At the r²SCAN level, a neutral V_O center (6-fold site) in RuZrSr₂O₆ (I4/m) (30-atom cell, from the pure elements) shows a formation enthalpy of 5.11 eV.

At the SevenNet-0+D3(BJ) (machine-learned potential) level, NaBiAsBr (R3m) shows a c44 of 9.99 GPa and a Poisson's ratio (Hill) of 0.330.